formula	system	theory	remark	κ$_{lat}$ at 300 K with the defect modeled as a pure force-constant perturbation [W/(m K)]
3C-carborundum	$\mathrm{Ge_{C}}$, defect density 1e20 cm-3, +2 charge state, 2 unpaired spins, electron-phonon scattering not included	HSE06 (partly with r2SCAN force constants) + T-matrix and Boltzmann transport	the same calculation in r2SCAN missed its lab check on dopants that give free carriers; the defect's scattering is probably a little low; leaves out scattering by the defect's spin or reorientation; may not be converged in the phonon mesh; rough, as its electronic state depends on the k-points	253